Simulation summary

At the DFT (PBE) level, In6GaAlN8 [Pm] (at 9 GPa) (remark: doubtful: the gap is so narrow that the bands may be inverted) shows a harmonic average of the effective mass of holes over crystal directions of 0.108 m_0.
According to DFT (PBEsol), Ba2ZrPbO6 [P4/mmm] (-0.5% biaxial strain in the (110) plane) (remark: doubtful) has a harmonic average of the effective mass of holes over crystal directions of 1.191 m_0.
At the DFT (PBE) level, orthorhombic As2 Cu3 I2 Ta1 [No. 35] (ε_biax = +0.75% in the (010) plane) shows a harmonic average of the effective mass of holes over crystal directions of 0.429 m_0.
According to DFT (PBEsol), monoclinic Cu1 Ga1 Mg4 O6 [No. 10] (4 GPa) (remark: doubtful) has a harmonic average of the effective mass of holes over crystal directions of 3.016 m_0.
According to GFN1-xTB (tight binding), monoclinic Ge1 Si1 [No. 15] (1 GPa) (remark: doubtful: the gap is so narrow that the bands may be inverted) has a harmonic average of the effective mass of holes over crystal directions of 0.181 m_0.
At the DFT (PBEsol) level, tetragonal O6 Pb2 Sn1 Ti1 [No. 99] shows a harmonic average of the effective mass of holes over crystal directions of 0.577 m_0, a modulus of rigidity (Hill average) of 53.13 GPa, a Hill-averaged Young's modulus of 139.0 GPa and an E − E(P21/c) of -9.13 meV per atom.
According to DFT (PBE), trigonal Li3 Na3 Sb2 [No. 156] has a harmonic average of the effective mass of holes over crystal directions of 0.326 m_0, a modulus of rigidity (Hill average) of 10.70 GPa, a Hill-averaged Young's modulus of 27.61 GPa, an elastic stiffness coefficient c11 of 40.12 GPa and an elastic stiffness coefficient c12 of 22.51 GPa.
At the DFT (r2SCAN) level, orthorhombic Nb1 O7 Y3 [No. 65] (10 GPa) shows a harmonic average of the effective mass of holes over crystal directions of 1.498 m_0.
According to SCAN, rhombohedral Ag1 Hf2 Ir1 Sn2 [No. 160] (ε = +1.6% along [1-100], all other strain components zero) has a harmonic average of the effective mass of holes over crystal directions of 0.373 m_0.
According to DFT (PBEsol), monoclinic Ge2 O6 Sn1 [No. 5] (remark: doubtful) has a harmonic average of the effective mass of holes over crystal directions of 5.309 m_0.
At the DFT (PBE) level, La2CrO6 [I-42m] (-1.5% biaxial strain in the (001) plane) (remark: doubtful) shows a harmonic average of the effective mass of holes over crystal directions of 2.528 m_0.
According to DFT (PBEsol), monoclinic Mo1 O5 Zr1 [No. 6] (ε_biax = -1% in the (010) plane) has a harmonic average of the effective mass of holes over crystal directions of 1.881 m_0, a strain energy E_s of 3.262 meV per atom and an average in-plane stress (tensile positive) of -3.536 GPa.